Simulation summary

Q: What does PBEsol ΔSCF on r2SCAN geometries give for Mg on Al's site next to Si on Al's site in α-Al2O3 [R-3c] (charge 0, atom: Mg with 6 O at 1.93 to 2.11 Å, part of the defect) (remark: such values missed their lab check, which had only other elements; the frozen core may make Mg's shifts 10 to 20% too large)?
A: The Mg 2p binding energy minus that of magnesium substituting for aluminum in charge state -1 is 0.54 eV.

Task: estimate the HSE06 ΔSCF on r2SCAN geometries result for a pair made of a magnesium substitutional on zirconium and a carbon substitutional on oxygen in baddeleyite (zirconium oxide) (charge -2, on the O site with 3 Zr at 2.05 to 2.16 Å, atom: Mg with 6 O at 2.03 to 2.32 Å, part of the defect) (remark: such values missed their lab check, which had only other elements; the frozen core may make Mg's shifts 10 to 20% too large).
Answer: Mg 2p binding energy minus that of magnesium substituting for zirconium in charge state -2 0.13 eV

Task: estimate the r2SCAN ΔSCF result for a pair made of an oxygen substitutional on nitrogen and a magnesium substitutional on boron in zinc-blende boron nitride (charge 0, atom: Mg with 1 O at 1.81 Å and 3 N at 1.82 Å, part of the defect) (remark: such values missed their lab check, which had only other elements; the frozen core may make Mg's shifts 10 to 20% too large).
Answer: Mg 2p binding energy minus that of magnesium substituting for boron in charge state -1 1.43 eV, initial-state term of ΔE_B(Mg 2p) (reference: Mg on the B site, defect charge -1) 1.33 eV and final-state contribution to the Mg 2p core-level shift relative to Mg on the B site in charge state -1 0.10 eV

Q: What does HSE06 ΔSCF on r2SCAN geometries give for Mg on Ga's site next to interstitial F in wurtzite GaN [P63mc] (charge 0, atom: Mg with 1 F at 1.86 Å, 4 N at 1.98 to 2.38 Å and 2 Ga at 2.71 Å, part of the defect) (remark: such values missed their lab check, which had only other elements; the frozen core may make Mg's shifts 10 to 20% too large)?
A: The Mg 2p binding energy minus that of magnesium substituting for gallium in charge state -1 is 0.84 eV.

Task: estimate the r2SCAN ΔSCF result for a pair made of a silicon-on-nitrogen antisite defect and a magnesium substitutional on silicon in beta-trisilicon tetranitride (charge +3, on the N site with 3 Si at 1.73 to 1.74 Å, atom: Mg with 6 N at 2.24 to 2.82 Å and 2 Si at 2.89 Å, part of the defect) (remark: such values missed their lab check, which had only other elements; the frozen core may make Mg's shifts 10 to 20% too large).
Answer: Mg 2p binding energy minus that of magnesium substituting for silicon in charge state -2 7.31 eV, initial-state term of ΔE_B(Mg 2p) (reference: Mg on the Si site, defect charge -2) 7.45 eV and final-state contribution to the Mg 2p core-level shift relative to Mg on the Si site in charge state -2 -0.14 eV